Calculated properties

Within r²SCAN+rVV10, the reaction O-[C3H9Si]* + Y(MeCp)3 → O-Y(MeCp)2* + [C3H9Si]MeCp (Y(MeCp)3 = tris(methylcyclopentadienyl)yttrium) at a full inhibitor layer of (dimethylamino)trimethylsilane (bound by SiMe3(NMe2) + H* → SiC3H9* + C2H7N; 2.8 per nm²) on non-crystalline SiO2 with 4.1 surface OH groups per square nanometer (A = 1.45 nm² per cell) (remark: one patch of a glass that a learned potential made; the slab has a lower form) is found to have a Si–C distance between the reacting atoms in the transition state of 2.22 angstrom, an Y–O distance between the reacting atoms in the transition state of 2.51 angstrom, a Si–O distance between the reacting atoms in the transition state of 1.99 angstrom, a minimum reacting Y-C separation at the transition state among 5 of 2.65 angstrom and a longest of 5 reacting Y–C distances in the TS geometry of 3.25 angstrom.